Si11C (space group P-4m2), Ge-for-Si substitution (GeSi) (site 4 of 6), 1 out of 44 by r²SCAN -> density of electronic states g(E) within roughly 0.4 eV on either side of the Fermi level 0.045 states/eV per atom
Mg2Au9Ag (space group P4/mmm), Cd-for-Mg substitution (CdMg), 1 out of 4 by HSE -> energy of substitution 0.98 eV
Cr4AgZnTe4Se4 (space group Imm2) by r²SCAN -> ΔE_f -0.58 eV/atom
ZnMoO4 (zinc molybdate) (space group C2/m), Cl-for-O substitution (ClO) (site 3 of 5), 1 out of 16 by r²SCAN -> net μ_spin per cell 1 Bohr magnetons
ordered Mg0.25Cd0.75Te (space group P-43m) by DSH -> calculated band-gap energy 2.14 eV
SiO2 (silica) (space group P21/c), Ga-for-Si substitution (GaSi) (site 3 of 4), 1 out of 16 by r²SCAN -> a-axis length 8.843 Å, length of lattice vector b 8.037 Å, length of lattice vector c 8.781 Å, average of the 4 shortest interatomic distances from the doping site 1.809 Å, per-atom volume change ΔV/V_0 1.276 %
half-Heusler ZrPdGe (space group F-43m), Hf-for-Zr substitution (HfZr), 1 out of 8 by PBEsol+DMFT -> maximum long-time d-shell magnetic moment in the paramagnetic phase 0.000 Bohr magnetons, instantaneous d-shell moment (maximum over sites) 0.848 Bohr magnetons
Ba5Ag2Sn (space group Fmmm), Pb substituting for Ag, 1 in 8 by DFT-LDA (remark: doubtful: it includes the strain energy of another functional's geometry) -> energy of substitution -1.03 eV
CsNaCdO2 (space group C2/c) by SCAN+rVV10 -> electron band mass 0.33 m₀
SrCaNI (space group P-6m2), S substituting for I (next to 6 Ca), 1 in 8 by r²SCAN -> a-axis length 3.910 Å, length of lattice vector c 14.70 Å, average of the 6 shortest interatomic distances from the doping site 2.994 Å, per-atom volume change ΔV/V_0 -2.054 %
Cs2CaCd2S4 (space group C2/m), (010) surface, 4.2 Å film by r²SCAN+D3(BJ) -> γ_surf 0.59 J/m2
KZnSb (space group P-6m2), In-for-Zn substitution (InZn), 1 out of 8 by r²SCAN -> energy of substitution 0.79 eV
zincblende beryllium selenide, I-for-Se substitution (ISe), 1 out of 27 by PET-OMat-S (machine-learned potential) -> energy of substitution 1.87 eV
Ba3MgFe2O9 (space group P-3m1), neutral Ba monovacancy (VBa) (site 2 of 2), 30-site supercell by GAM (remark: doubtful) -> net μ_spin per cell 0.183 Bohr magnetons, maximum spin magnetic moment on a single atom 2.389 Bohr magnetons
ordered In0.8Ga0.2Te (0 1 0) (space group Immm), 9.2-Å-thick slab by HSE (remark: doubtful) -> density of electronic states g(E) within roughly 0.2 eV on either side of the Fermi level 0.271 states/eV per atom
CaY2Zn2 (1 0 0) (space group P4/mbm), 12.3-Å-thick slab by HISS -> calculated band-gap energy 0.00 eV
Sr2Ca2FePtO8 (space group Amm2) by HSE -> net spin moment 0.29 μB/atom
ScNbSi (space group P4/nmm) by r²SCAN -> a-axis length 3.895 Å, length of lattice vector c 7.349 Å
CrRu2 (0 1 0) (space group Pnma), 8.0-Å-thick slab by vdW-DF2 -> WF 4.78 eV
Ti2Pt2SeS3Te4 (space group P1) by MACE-MPA-0 (machine-learned potential) (remark: doubtful: it includes the strain energy of another functional's geometry) -> ΔE_f -0.68 eV/atom
AgBO2 (silver metaborate) (space group C2/c), (0 0 1) facet, 3.8-Å-thick slab by GW (G0W0 from r²SCAN) -> calculated smallest valence-to-conduction band gap at the same k-point 6.777 eV
AsP (space group C2/m), atomically thin sheet, layer number N = 1 by vdW-DF -> EA 3.77 eV
Nb3Mo3PtAl (space group R3), neutral antisite Mo on the Nb sublattice (MoNb), 32-site supercell by r²SCAN -> density of electronic states g(E) within roughly 0.4 eV on either side of the Fermi level 1.005 states/eV per atom
Mn3Co (space group Pm-3m), Cu-for-Co substitution (CuCo), 1 out of 8 by GGA-PBEsol (remark: doubtful) -> density of electronic states g(E) within roughly 0.4 eV on either side of the Fermi level 1.254 states/eV per atom, near-E_F spin polarization 1.32 %, net μ_spin per cell 3.114 Bohr magnetons, maximum spin magnetic moment on a single atom 0.915 Bohr magnetons
NiAg3Cu2Al8 (space group Pm) by SevenNet-0 (machine-learned potential) (remark: doubtful: it relaxed to a cell whose proportions differ from the given one's by over 8%) -> ΔE_f -0.13 eV/atom
WCo4NiSi9 (space group R3m), neutral Co monovacancy (VCo) (site 1 of 4), vs. pure elements, 45 atoms/cell by GGA-PBEsol -> E_f 2.69 eV
Pt7Ag5 (space group Pmm2) by GGA-PBEsol -> density of electronic states g(E) within roughly 0.4 eV on either side of the Fermi level 0.758 states/eV per atom
BiGaO3 (space group Pnma) by HSE -> calculated smallest valence-to-conduction band gap at the same k-point 4.355 eV
MgAg2SnSe4 (space group I-4) by LDA+SOC -> calculated E_LUMO − E_HOMO 0.079 eV
Sr3Hg2Sn2 (space group Immm) by GGA-PBEsol -> average volume per atom 31.3 Å^3/atom
L12 NbRh3 (3 1 1), 7.0-Å-thick slab by vdW-DF3-opt1 -> calculated band-gap energy 0.00 eV
Ti4VIr3 (space group I4/mmm), (100) surface, 6.5 Å film by r²SCAN -> density of electronic states g(E) within roughly 0.2 eV on either side of the Fermi level 0.576 states/eV per atom, near-E_F spin polarization -1.69 %, maximum spin magnetic moment on a single atom 2.600 Bohr magnetons